BaMg₃In₂ intermetallic (space group C2/m, monoclinic) by r²SCAN -> elastic tensor component C44 21.8 GPa, elastic tensor component C55 25.0 GPa, elastic tensor component C66 28.4 GPa, elastic tensor component C15 -8.1 GPa, elastic tensor component C25 1.1 GPa, elastic tensor component C35 3.7 GPa